{"formula": "CoAgCsCl4", "sg": "P21/m", "xc": "r2SCAN+U+rVV10", "mean atoms-in-molecules (AIM) basin volume for Cs [Å^3]": 37.2, "mean atoms-in-molecules (AIM) basin volume for Ag [Å^3]": 20.2, "mean atoms-in-molecules (AIM) basin volume for Co [Å^3]": 12.1, "mean atoms-in-molecules (AIM) basin volume for Cl [Å^3]": 29.9}
{"formula": "Cr4GaNiS8", "sg": "F-43m", "xc": "r2SCAN", "energy separation to the next valence band of the same spin [eV]": 0.00}
{"formula": "KY2Ti2O5S2", "sg": "P4/mmm", "xc": "r2SCAN", "magnetic moment at the Ti site [μB]": 0.35}
{"formula": "Al4AuCa", "sg": "Cmcm", "xc": "r2SCAN", "E_form [eV/atom]": -0.40}
{"formula": "SnFeHf", "sg": "P-62m", "xc": "r2SCAN", "modulus of elasticity in shear [GPa]": 67.8, "Young modulus [GPa]": 172, "Poisson's coefficient ν": 0.27, "density [g/cc]": 11, "bulk modulus under hydrostatic loading [GPa]": 123, "A^U": 0.37}
{"formula": "CsRbSrI4", "sg": "I4mm", "xc": "r2SCAN+SOC", "valence-band spin splitting [meV]": 0.00, "conduction-band spin splitting Δ_c [meV]": 0.00}
{"formula": "Cu3B2P2O9(HPO4)(OH)2", "sg": "Cc", "xc": "r2SCAN+U", "opposite-spin valence band edge below the VBM [eV]": 0.11, "CBM offset between the two spin channels [eV]": 0.16}
{"formula": "Ti3CoBe8", "sg": "R3m", "xc": "r2SCAN", "magnetic moment per atom [μB per atom]": 0.25}